* orthorhombic Ga3SbAs2 (space group I222): r2SCAN+rVV10 density 5.46 g/cm³, energy relative to competing phases 19 meV atom⁻¹, energy of cohesion 3.35 eV per atom